Computed values

| Crystal | Space group | System | expt. | Theory | Remark | Work function [eV] |
|---|---|---|---|---|---|---|
| V2Te3 | - | Bi substituting for Te (site 1 of 3) in a sheet, 16.7% Bi | - | DFT (r2SCAN) | doubtful | 4.6 |
| CaNbIr2Al | I-4m2 | (100) surface, 6.2 Å film | - | DFT (PBEsol) | - | 4.0 |
| ZrHfAsP (112̄0) | P3̄m1 | 9.2 Å slab | - | hybrid DFT (HSE06) | - | 3.9 |
| Ti₅GeSb₂ (101) | I4/mcm | 11.5 Å slab | - | DFT (r2SCAN) | - | 3.9 |
| AlPtSc (001) | Pnma | 15.0 Å slab | - | HSE12s+SOC | - | 3.6 |
| WTi (110) | Cmme | 7.7 Å slab | - | DFT (PBEsol) | - | 3.9 |
| CoFe₄ (0001) | P3̄m1 | 19.2 Å slab | - | DFT (r2SCAN) | - | 5.2 |
| Zr4InC2S | P-6m2 | (11-20) surface, 8.4 Å film | - | r2SCAN+D3(BJ) | - | 3.1 |
| La₄SbSe₂S (110) | Imma | 9.1 Å slab | - | HISS | - | 2.5 |
| La4RuAu | C2/c | (010) surface, 12.7 Å film | - | vdW-DF2 | - | 2.2 |
| MoW₃C₄ (100) | Imm2 | 5.8 Å slab | - | DFT (PBEsol) | - | 4.6 |
| neptunyl difluoride | R3̄m | two-dimensional structure, number of layers: 1 | - | rev-vdW-DF2 | doubtful | 7.3 |
| Ru3Pt2Ag | Cm | (010) surface, 6.8 Å film | - | DFT (PBEsol) | - | 4.8 |
| MnYSiN (100) | P4/nmm | 7.2 Å slab | - | hybrid DFT (HSE06) | doubtful | 3.6 |
| Cr₂Ti₂C₃ (001) | C2/m | 14.4 Å slab | - | mBEEF | doubtful: the cells may be in different spin or electronic states, so their differences needn't come from the stated change | 3.9 |
| NiCo₂VSi₅ (100) | Imm2 | 7.5 Å slab | - | DFT-LDA | - | 4.8 |
| RhLaPF (100) | P4/nmm | 7.8 Å slab | - | r2SCAN+SOC | - | 3.5 |
| In₃Ru (100) | P4₂/mnm | 14.0 Å slab | - | DFT (PBEsol) | - | 4.1 |
| Pt8PdCu2 | C2/m | (100) surface, 13.4 Å film | - | DFT (r2SCAN) | - | 5.1 |
| Mo2C | P-31m | (10-10) surface, 18.0 Å film | Mo2C (phase not stated): work function = 4.74 eV | DFT (PBEsol) | - | 4.4 |
| GaNi₃Mn | - | (110) surface slab, ≈8-Å-thick layer with the outermost Ni substituted by Pd, indices in the ordered crystal's lattice basis | - | DFT (r2SCAN) | doubtful: this method may have relaxed the cell to another structure than the given one | 4.4 |
| Fe₄HfGe₂ (100) | P4₂/mnm | 3.5 Å slab | - | DFT (PBEsol) | - | 4.4 |
| WCoP₂ (112̄0) | P6₃/mmc | 4.9 Å slab | - | DFT (PBEsol) | - | 4.8 |
| GaIr₂Ti₈ (001) | C2/m | 11.9 Å slab | - | hybrid DFT (HSE06) | - | 3.5 |